Computed values

Compound; Space group; Functional; Result
CSi2; P-3m1, No. 164; SCAN; density of states within about 0.4 eV of the Fermi level 0.202 states/eV per atom
Y3Na3Se2S4; P-1, No. 2; DFT-PBEsol; "hole mass (harmonic mean over directions) 0.517 m_e; shear modulus (Hill average) 29.69 GPa; Young's modulus (Hill average) 73.19 GPa; highest zone-centre vibration of the computed cell 262.3 cm⁻¹; energy of mixing from NaYS2 and NaYSe2 in the R-3m structure 4.717 meV/atom; Poisson's ratio (Hill average) 0.233"